Calculated properties

Q: What does RPBE give for Si vacancy in Zr2Si (space group I4/mcm) (remark: the same calculation in r2SCAN missed its lab check on diffusion in compounds)?
A: The E_f,eff (300 °C, stoichiometric composition) is 2.30 eV.

Task: estimate the r²SCAN result for the Rh vacancy on the Rh/Si-terminated (101) surface of MnP-type RhSi (topmost atoms moved to the most favorable positions found, as-cut periodicity retained) (remark: not checked against measurements).
Answer: effective energy of formation at 300 °C with respect to the bulk stoichiometric crystal 1.14 eV

Task: estimate the RPBE result for the Al vacancy on Al/Y-terminated C15 Al2Y(111) (bulk-terminated, minimum-surface-energy termination) (remark: not checked against measurements; a lower form of the defect may exist; uses lower magnetic states in which it wasn't relaxed; this ideal face wouldn't be stable in equilibrium).
Answer: effective energy of formation at 300 °C with respect to the bulk stoichiometric crystal 1.25 eV

Q: What does RPBE give for the Ti adatom on Si/Ti-terminated FeB-type TiSi(001) (ideal cut, lowest-energy termination) (remark: not checked against measurements; its lowest form is Ti on Si's site plus Si adatom; uses lower magnetic states in which it wasn't relaxed; this ideal face wouldn't be stable in equilibrium)?
A: The effective energy of formation at 300 °C with respect to the bulk stoichiometric crystal is 1.44 eV.

Task: estimate the PBEsol result for the Si vacancy on Ni/Si-terminated fluorite NiSi2(110) (ideal bulk termination) (remark: not checked against measurements; which defect holds an off-stoichiometry is unsure; this ideal face wouldn't be stable in equilibrium).
Answer: effective energy of formation at 300 °C with respect to the bulk stoichiometric crystal 1.13 eV

Task: estimate the RPBE result for V_Os–V_Si complex in osmium monosilicide (space group Pm-3m) (remark: the same calculation in r2SCAN missed its lab check on diffusion in compounds).
Answer: E_f,eff (300 °C, stoichiometric composition) 2.03 eV

Q: What does RPBE give for the Mo adatom on Al/Mo-terminated A15 Mo3Al(100) (bulk-terminated, minimum-surface-energy termination) (remark: not checked against measurements; this ideal face wouldn't be stable in equilibrium)?
A: The effective energy of formation at 300 °C with respect to the bulk stoichiometric crystal is 0.62 eV.

Q: What does RPBE give for the Ta surface vacancy on CuAl2-structured Ta2Si(110) with mixed Si–Ta termination (bulk-terminated, minimum-surface-energy termination) (remark: not checked against measurements; this ideal face wouldn't be stable in equilibrium)?
A: The effective energy of formation at 300 °C with respect to the bulk stoichiometric crystal is 0.08 eV.

Task: estimate the r²SCAN result for the Al adatom on CuAl(20-1) (C2/m, Al/Cu termination) (ideal cut, cell with β = 125°) (remark: not checked against measurements; another, rearranged cut of this plane is lower; this ideal face wouldn't be stable in equilibrium).
Answer: effective energy of formation at 300 °C with respect to the bulk stoichiometric crystal -0.29 eV

Q: What does PBEsol give for an adsorbed Si atom on Si-terminated NiSi(101) (MnP structure) (topmost atoms moved to the most favorable positions found, as-cut periodicity retained) (remark: not checked against measurements; this form of the face wouldn't be stable in equilibrium)?
A: The effective energy of formation at 300 °C with respect to the bulk stoichiometric crystal is -0.31 eV.

Q: What does r²SCAN give for the Pt adatom on the Pt-terminated (101) surface of I4/mmm Pt2Si (bulk-terminated, minimum-surface-energy termination) (remark: not checked against measurements; this ideal face wouldn't be stable in equilibrium)?
A: The effective energy of formation at 300 °C with respect to the bulk stoichiometric crystal is 1.42 eV.

Q: What does RPBE give for a vacant aluminum site (Va_{Al}) in Al3Pd2 (space group P-3m1) (remark: the same calculation in r2SCAN missed its lab check on diffusion in compounds)?
A: The E_f,eff (300 °C, stoichiometric composition) is 1.69 eV.

Q: What does PBEsol give for the Si vacancy on the Si-terminated C40-TaSi2(10-10) surface (topmost atoms moved to the most favorable positions found, as-cut periodicity retained) (remark: not checked against measurements; a lower form of the defect may exist; this form of the face wouldn't be stable in equilibrium)?
A: The effective energy of formation at 300 °C with respect to the bulk stoichiometric crystal is 0.15 eV.

Task: estimate the RPBE result for the Al adatom on ScAl(111) (CsCl-type, Sc-terminated) (bulk-terminated, minimum-surface-energy termination) (remark: not checked against measurements; this ideal face wouldn't be stable in equilibrium).
Answer: effective energy of formation at 300 °C with respect to the bulk stoichiometric crystal -0.11 eV

Q: What does PBEsol give for the Nb vacancy on Al-terminated D022 Al3Nb(110) (bulk-terminated, minimum-surface-energy termination) (remark: not checked against measurements)?
A: The effective energy of formation at 300 °C with respect to the bulk stoichiometric crystal is 2.22 eV.

Q: What does PBEsol give for the Ca adatom on CaSi2(10-11) (R-3m, Ca/Si termination) (bulk-terminated, minimum-surface-energy termination) (remark: not checked against measurements; uses lower magnetic states in which it wasn't relaxed; this ideal face wouldn't be stable in equilibrium)?
A: The effective energy of formation at 300 °C with respect to the bulk stoichiometric crystal is 0.69 eV.

Task: estimate the RPBE result for Lu–vacancy pair on the Si sublattice in lutetium monosilicide (space group Cmcm) (remark: the same calculation in r2SCAN missed its lab check on diffusion in compounds).
Answer: E_f,eff (300 °C, stoichiometric composition) 4.79 eV

Q: What does r²SCAN give for Si surface vacancy on C54 TiSi2(111) (Si-terminated) (ideal cut, with a the shortest axis and c the longest) (remark: not checked against measurements; another, rearranged cut of this plane is lower)?
A: The effective energy of formation at 300 °C with respect to the bulk stoichiometric crystal is 0.52 eV.

Task: estimate the PBEsol result for the Al vacancy on Al/Zr-terminated L12 Zr3Al(111) (ideal cut) (remark: not checked against measurements).
Answer: effective energy of formation at 300 °C with respect to the bulk stoichiometric crystal 0.82 eV

Q: What does r²SCAN give for Si–vacancy pair on the Co sublattice in cobalt disilicide (space group Fm-3m) (remark: this method missed its lab check on diffusion in compounds)?
A: The E_f,eff (300 °C, stoichiometric composition) is 1.58 eV.

Task: estimate the PBEsol result for an adsorbed Nb atom on the Si termination of C40 NbSi2(10-10) (topmost atoms moved to the most favorable positions found, as-cut periodicity retained) (remark: not checked against measurements; its lowest form is Nb on Si's site plus Si adatom).
Answer: effective energy of formation at 300 °C with respect to the bulk stoichiometric crystal 1.34 eV

Task: estimate the PBEsol result for an adsorbed silicon atom on the Si-terminated surface of (021)-oriented C49 HfSi2 (ideal bulk termination) (remark: not checked against measurements; another, rearranged cut of this plane is lower; this ideal face wouldn't be stable in equilibrium).
Answer: effective energy of formation at 300 °C with respect to the bulk stoichiometric crystal -0.29 eV

Task: estimate the r²SCAN result for a vacant tungsten site (Va_{W}) in WAl5 (space group P6322) (remark: this method missed its lab check on diffusion in compounds).
Answer: E_f,eff (300 °C, stoichiometric composition) 2.05 eV

Q: What does r²SCAN give for the Al adatom on Al-terminated Cmmm Al2Ti(001) (ideal surface, lowest-energy termination, a < b setting) (remark: not checked against measurements; this ideal face wouldn't be stable in equilibrium)?
A: The effective energy of formation at 300 °C with respect to the bulk stoichiometric crystal is -0.05 eV.

Task: estimate the RPBE result for a vacant aluminum site (Va_{Al}) in zirconium trialuminide (space group Pm-3m) (remark: the same calculation in r2SCAN missed its lab check on diffusion in compounds).
Answer: E_f,eff (300 °C, stoichiometric composition) 0.54 eV

Q: What does PBEsol give for interstitial Sc in Al2Sc (space group Fd-3m) (remark: not checked against measurements; its lowest form is Sc on Al's site plus Al interstitial)?
A: The E_f,eff (300 °C, stoichiometric composition) is 4.32 eV and the binding energy of the complex for Sc on Al's site and Al interstitial (energy cost of separating the pair) is 0.73 eV.

Task: estimate the r²SCAN result for a vacant Zr site on the Si–Zr-terminated (001) surface of ZrSi2 in the C49 structure (ideal bulk termination) (remark: not checked against measurements; its lowest form is Si vacancy plus Si on Zr's site; a lower form of the defect may exist; this ideal face wouldn't be stable in equilibrium).
Answer: effective energy of formation at 300 °C with respect to the bulk stoichiometric crystal 0.26 eV

Task: estimate the PBEsol result for the Hf vacancy on the Hf/Si-terminated (101) surface of CuAl2-type Hf2Si (bulk-terminated, minimum-surface-energy termination) (remark: not checked against measurements; this ideal face wouldn't be stable in equilibrium).
Answer: effective energy of formation at 300 °C with respect to the bulk stoichiometric crystal 0.70 eV

Q: What does r²SCAN give for the Ni vacancy on Ni-terminated δ-Ni2Si(100) (bulk-terminated, minimum-surface-energy termination) (remark: not checked against measurements)?
A: The effective energy of formation at 300 °C with respect to the bulk stoichiometric crystal is 0.16 eV.

Task: estimate the RPBE result for Al on Ru's site paired with one Ru vacancy in RuAl (space group Pm-3m) (remark: the same calculation in r2SCAN missed its lab check on diffusion in compounds; uses lower magnetic states in which it wasn't relaxed).
Answer: E_f,eff (300 °C, stoichiometric composition) 2.30 eV

Task: estimate the PBEsol result for V_Li at the Al/Li-terminated L1_2 Al3Li(111) surface (topmost atoms moved to the most favorable positions found, as-cut periodicity retained) (remark: not checked against measurements; its lowest form is Al vacancy plus Al on Li's site; this form of the face wouldn't be stable in equilibrium).
Answer: effective energy of formation at 300 °C with respect to the bulk stoichiometric crystal 0.63 eV

Task: estimate the RPBE result for a vacant hafnium site (Va_{Hf}) in hafnium monosilicide (space group Pnma) (remark: the same calculation in r2SCAN missed its lab check on diffusion in compounds).
Answer: E_f,eff (300 °C, stoichiometric composition) 2.00 eV